* amorphous SiO2 with 4.1 OH per nm², band of the symmetric C-H stretch of CH2 bonded to C and N (2 modes per cell) at the reacting site after the step O-H* + Hf(NEtMe)4 → O-Hf(NEtMe)3* + HNEtMe, 1.5 nm² cell: r2SCAN+rVV10 (remark: such values missed their lab check in r2SCAN+rVV10; one small patch, and a learned potential made the glass; the product may have lower forms) harmonic wavenumber (intensity-weighted mean) 2928 cm-1, anharmonic wavenumber (Morse estimate) 2790 cm-1, harmonic wavenumber with D in place of H 2130 cm-1
* H/Si(001)-(2×1) (fully covered apart from the reacting sites), band of the antisymmetric deformation of SiH3 bonded to Si (mixed with the antisymmetric deformation of SiH3 bonded to Ge; 2 modes per cell) at the reacting site after the step Si2H6(g) → SiH3* + SiH3* (at the two atoms of one dimer (bare Si and bare Ge)), 2.4 nm² per periodic cell: DFT-PBEsol (remark: the product may have lower forms) harmonic wavenumber (intensity-weighted mean) 882 cm-1